First-principles data

Crystal, Symmetry, Theory, Remark, Sr2AlNbO6–Pb2AlNbO6 mixing energy (Fm-3m endmembers as reference) [meV atom⁻¹]
NbAlPbSrO6, "F-43m, #216", OFR2, doubtful: the cell and its end members may not have kept one structure, -0.832